DFT results

Q: What does r2SCAN give for the manganese cobalt silicide Mn2Co5Si (Pbam) (remark: doubtful: the cells may differ in a second way, such as a distortion that only some of them made, so their differences needn't come from the stated change)?
A: The density of states within about 0.4 eV of the Fermi energy is 0.718 states/eV per atom, the degree of spin polarisation around EF is -27.92 % and the maximum local spin moment is 3.286 μ_B.